First-principles data

Task: estimate the DFT (PBEsol) result for ordered Hf0.25Ti0.75Si (#6) (+1% (001) biaxial strain).
Answer: lattice constant a 5.086 Å, lattice constant b 3.690 Å, lattice constant c 6.508 Å, density 5.906 g/cm³, mean distance to the nearest neighbour 2.506 Å and shortest distance from Ti to its first shell of neighbours 2.554 Å

Task: estimate the DFT (PBE) result for ordered Si0.5Ge0.5 (#25) (+1.6% (001) biaxial strain).
Answer: lattice constant a 4.024 Å, lattice constant b 8.054 Å, lattice constant c 5.521 Å, density 3.738 g/cm³, mean distance to the nearest neighbour 2.416 Å and shortest distance from Ge to its first shell of neighbours 2.427 Å